Calculated properties

At the HSE06 level, SrCaSe2S2 (Pnc2) shows a mixing energy relative to SrCaSe4 and SrCaS4 in the P4/nbm structure of 17.77 meV/atom.